[DFT (r2SCAN)] cubic Li2AgSn (331) [No. 216]: surface energy = 0.75 J/m²